Simulation summary

PBEsol+Gutzwiller predicts that TiC₆ (space group R3̄m, No. 166) (bands: pbesol) has a mass enhancement by the Gutzwiller approximation of 1.13, an electronic heat capacity coefficient γ by the Gutzwiller approximation, per formula unit of 10.1 mJ/(mol K²) and a root-mean-square local moment along one axis by the Gutzwiller approximation, on the most magnetic site of 1.54 μB. PBEsol+Gutzwiller gives Ti₂VGa (space group Cmcm, No. 63) (bands: pbesol) a mass enhancement by the Gutzwiller approximation of 1.12, an electronic heat capacity coefficient γ by the Gutzwiller approximation, per formula unit of 12.7 mJ/(mol K²) and a root-mean-square local moment along one axis by the Gutzwiller approximation, on the most magnetic site of 1.80 μB. r²SCAN+Gutzwiller gives Ba₂Ru₃O₉ (space group I23, No. 197) a mass enhancement by the Gutzwiller approximation of 1.09 and a root-mean-square local moment along one axis by the Gutzwiller approximation, on the most magnetic site of 1.62 μB. PBEsol+Gutzwiller gives TiCrGe (space group P6̄2m, No. 189) a mass enhancement by the Gutzwiller approximation of 1.16, an electronic heat capacity coefficient γ by the Gutzwiller approximation, per formula unit of 18.5 mJ/(mol K²) and a root-mean-square local moment along one axis by the Gutzwiller approximation, on the most magnetic site of 1.90 μB. r²SCAN+Gutzwiller predicts that MoCrRh₅Pt (space group Amm2, No. 38) has a mass enhancement by the Gutzwiller approximation of 1.10 and a root-mean-square local moment along one axis by the Gutzwiller approximation, on the most magnetic site of 1.91 μB. r²SCAN+Gutzwiller predicts that Zr₃VO (space group Pm3̄m, No. 221) has a mass enhancement by the Gutzwiller approximation of 1.09, an electronic heat capacity coefficient γ by the Gutzwiller approximation, per formula unit of 8.5 mJ/(mol K²) and a root-mean-square local moment along one axis by the Gutzwiller approximation, on the most magnetic site of 1.78 μB. PBEsol+Gutzwiller with U = 8.5 eV gives Ni₂Cu₃ (space group R3̄m, No. 166) (u: 8.5, bands: pbesol) a mass enhancement by the Gutzwiller approximation of 1.00, an electronic heat capacity coefficient γ by the Gutzwiller approximation, per formula unit of 3.8 mJ/(mol K²) and a root-mean-square local moment along one axis by the Gutzwiller approximation, on the most magnetic site of 0.54 μB. r²SCAN+Gutzwiller predicts that LiScMg₂Cr₄Si₄ (space group P4mm, No. 99) has a mass enhancement by the Gutzwiller approximation of 1.12, an electronic heat capacity coefficient γ by the Gutzwiller approximation, per formula unit of 22.5 mJ/(mol K²) and a root-mean-square local moment along one axis by the Gutzwiller approximation, on the most magnetic site of 1.80 μB. r²SCAN+Gutzwiller predicts that Sc₄Co₂Pd₅Sn₄ (space group P4̄2m, No. 111) has a mass enhancement by the Gutzwiller approximation of 1.24 and a root-mean-square local moment along one axis by the Gutzwiller approximation, on the most magnetic site of 1.47 μB. PBEsol+Gutzwiller gives CaYFe₄Si₄ (space group P4/mmm, No. 123) (bands: pbesol) a mass enhancement by the Gutzwiller approximation of 1.22, an electronic heat capacity coefficient γ by the Gutzwiller approximation, per formula unit of 44.5 mJ/(mol K²) and a root-mean-square local moment along one axis by the Gutzwiller approximation, on the most magnetic site of 1.71 μB. r²SCAN+Gutzwiller gives Sr₃Ti₄Si₁₆N₂₈ (space group P4̄3m, No. 215) a mass enhancement by the Gutzwiller approximation of 1.10, an electronic heat capacity coefficient γ by the Gutzwiller approximation, per formula unit of 69.1 mJ/(mol K²) and a root-mean-square local moment along one axis by the Gutzwiller approximation, on the most magnetic site of 1.29 μB. PBEsol+Gutzwiller predicts that CrTa₁₇N₉ (space group Cm, No. 8) (bands: pbesol) has a mass enhancement by the Gutzwiller approximation of 1.04, an electronic heat capacity coefficient γ by the Gutzwiller approximation, per formula unit of 31.1 mJ/(mol K²) and a root-mean-square local moment along one axis by the Gutzwiller approximation, on the most magnetic site of 1.88 μB.